Simulation summary

* monoclinic RhSbO4 (space group P21/c, #14): PBEsol average volume per atom 11.1 Å^3/atom
* monoclinic HgSnCaO2Cl2 (space group Cm, #8): PBEsol average volume per atom 19.8 Å^3/atom
* monoclinic WCr3B4 (space group Pc, #7): PBEsol average volume per atom 8.7 Å^3/atom
* hexagonal Ti4C2SSe (space group P-6m2, #187): PBEsol average volume per atom 12.6 Å^3/atom